## fourth transition state in the aqueous cleavage of the Mo-O bond of MoO2(OH)-OMoO2OH (a cluster model of MoO3) by HF2⁻, 2 further explicit waters, etchant at 1 mol/L, a path on which the metal first binds the new group; at this point: Mo-O breaks
ωB97M-V/SMD//B3LYP-D4 results
IAO charge on the central Mo atom: 2.00 e
leaving-oxygen IAO charge: -0.85 e